First-principles data

silicon (100)-(2×1) surface with one NH₂ group and one hydrogen atom per dimer and the groups lined up on one side of the row, band of the wag of NH2 bonded to Si (2 modes per cell) at the reacting site before the step N-H* + Hf(NEtMe)4 → N-Hf(NEtMe)3* + HNEtMe, 1.2 nm² surface cell / rev-vdW-DF2 / harmonic wavenumber (intensity-weighted mean): 525 cm-1
(101) surface of α-cristobalite SiO₂ with 4.9 Q³ silanols/nm², band of the C-C stretch of CH3 bonded to C (the 3rd highest in wavenumber of 3 such; 2 modes per cell) at the reacting site after the step O-H* + Mo(NtBu)2(NMe2)2 → O-Mo(NtBu)2(NMe2)* + HNMe2, 1.6 nm² surface cell / r2SCAN+rVV10 (remark: such values missed their lab check in r2SCAN+rVV10; the product may have lower forms) / harmonic wavenumber (intensity-weighted mean): 813 cm-1 / harmonic wavenumber with D in place of H: 704 cm-1
C (carbon) [#227], Sn(C)–Cᵢ complex, charge -2, Cs symmetry, local vibrational mode: the 5th highest of 6 found about its light atoms, mostly of atoms other than the defect's C / r2SCAN (remark: the defect has a further local mode, which wasn't calculated) / harmonic wavenumber: 1415 cm-1 / harmonic wavenumber (¹³C in place of ¹²C at the defect's C): 1414 cm-1
hydroxylated α-Al2O3(0001), with 15.3 bridging OH per nm², gain peak (mostly the bend of OH bonded to two Al and Ru) in the infrared difference spectrum (after less before, reacting groups only, field normal to the surface, 20 cm-1 line width) of the step Ru(chd)(CO)3 → Ru(chd)(CO)2* + CO (chd = 1,3-cyclohexadiene), 1.4 nm² cell / r2SCAN+rVV10 (remark: such values missed their lab check in r2SCAN+rVV10; the product may have lower forms) / harmonic wavenumber: 1107 cm-1
otherwise H-terminated 4H-SiC(112̄0), band of the bend of SiH bonded to three C (mixed with the Si-C stretch of C bonded to four Si; the highest in wavenumber of 3 such; one mode per cell) at the reacting site after the step SiH4(g) → SiH3* + H* (at two bonded surface atoms (bare Si and bare C)), 1.1 nm² surface cell / rev-vdW-DF2 (remark: the product may have lower forms) / harmonic wavenumber: 880 cm-1
diamond-cubic germanium [#227], C(Ge)–N(Ge) complex, at the measured lattice, charge -3, C1 symmetry, local vibrational mode: the 3rd highest of 5, mainly a stretch of Ge-N / r2SCAN / harmonic wavenumber: 534 cm-1 / harmonic wavenumber (64-site cell, one k-point): 517 cm-1 / harmonic wavenumber (¹⁵N in place of ¹⁴N at the defect's N): 525 cm-1 / harmonic wavenumber (¹³C in place of ¹²C at the defect's C): 527 cm-1
amorphous InGaZnO₄ with 6.9 OH/nm², gain peak (mostly the O-H stretch of OH bonded to Ga and In) in the infrared difference spectrum (after less before, reacting groups only, field normal to the surface, 20 cm-1 line width) of the step O-SiH2(NEt2)* + H2O → O-SiH2(OH)* + HNEt2 (earlier: SiH2(NEt2)2 binds at O-H and loses NEt2 as HNEt2), 1.2 nm² surface cell / r2SCAN+rVV10 (remark: such values missed their lab check in r2SCAN+rVV10; one small patch, and a learned potential made the glass; the product may have lower forms) / harmonic wavenumber: 3804 cm-1
β-Si3N4(0001) with 6.0 NH2 and 6.0 NH per nm², gain peak (mostly the umbrella of CH3 bonded to Si) in the infrared difference spectrum (after less before, reacting groups only, field normal to the surface, 20 cm-1 line width) of the step N-H* + SiMe3(NMe2) → N-SiMe2(NMe2)* + CH4, 1.5 nm² cell / r2SCAN+rVV10 (remark: such values missed their lab check in r2SCAN+rVV10; the product may have lower forms) / harmonic wavenumber: 1257 cm-1
HfO₂(001) (monoclinic, hydroxylated, 7.6 bridging OH/nm²), band of the antisymmetric Hf-O stretch of O bonded to three Hf (mixed with the bend of OH bonded to three Hf; antisymmetric Hf-O stretch of OH bonded to two Hf; the 2nd highest in wavenumber of 3 such; one mode per cell) at the reacting site after the step O-H* + HfCl4 → O-HfCl3* + HCl, 1.1 nm² surface cell / r2SCAN+rVV10 (remark: such values missed their lab check in r2SCAN+rVV10; the product may have lower forms; less sure, as it couples to atoms that were held) / harmonic wavenumber: 594 cm-1
hexagonal gallium(III) nitride, Ca(Ga)–F(N) complex, charge +1, Cs symmetry, local vibrational mode: the only one, mainly a stretch of Ca-F, in a phonon gap / PBEsol at r2SCAN's lattice (remark: its lab check passed, but had no case like this) / harmonic wavenumber: 397 cm-1
bare Rh(111), gain peak (mostly the umbrella of CH3 bonded to Al) in the infrared difference spectrum (after less before, reacting groups only, field normal to the surface, 20 cm-1 line width) of the step AlMe3 → AlMe2* + Me*, 1.0 nm² cell / r2SCAN+rVV10 (remark: such values missed their lab check in r2SCAN+rVV10; the product may have lower forms) / harmonic wavenumber: 1192 cm-1
zinc-blende ZnSe [F-43m], N on Se's site next to a vacancy of Se, charge +1, Cs symmetry, local vibrational mode: the 2nd highest of 4 / HSE06 at r2SCAN's lattice (remark: the structure may be metastable in r2SCAN) / harmonic wavenumber (64-site cell, one k-point): 562 cm-1